Simulation summary

Compound; Space group; Functional; Remark; Degree of spin polarisation of a current flowing in the best direction [%]; Largest altermagnetic splitting between spin-up and spin-down bands [eV]; Mean altermagnetic spin-splitting energy ⟨ΔE⟩ [eV]
V₄Mo₂O₁₃; P1, No. 1; r²SCAN+U; not an altermagnet; 0.00; 0.00; 0.000
CaNb3O6; Immm; r²SCAN; not an altermagnet; 0.00; 0.00; 0.000
MnPdGa; P6₃/mmc, No. 194; r²SCAN; not an altermagnet; 0.00; 0.00; 0.000
HfMoO₄; C2/m, No. 12; r²SCAN+U; not an altermagnet; 0.00; 0.00; 0.000